Calculated properties

Compound; Space group; Method; Enthalpy of mixing ΔH_mix from the Pm-3m end members CoAl and RhAl [meV atom⁻¹]; Isotropic shear modulus μ (Hill approximation) [GPa]; Young's modulus (Voigt–Reuss–Hill average) [GPa]; ω_max(Γ) of the simulation cell [cm-1]; Poisson's ratio (Voigt–Reuss–Hill average); Polycrystalline longitudinal sound velocity [km s⁻¹]
CoRh2Al3; P-3m1, no. 164; GGA-PBEsol; 22.25; 109.5; 278.9; 351.3; 0.274; 6.798